Simulation summary

r²SCAN run on O at the Σ13 symmetric tilt grain boundary of hcp Ru with boundary plane (31-40) and tilt axis [0001], area per solute atom of 0.83 nm² (remark: this method missed its lab check) finished: impurity segregation energy at the preferred site with respect to an interstitial position in bulk Ru (negative = exothermic) = -1.84 eV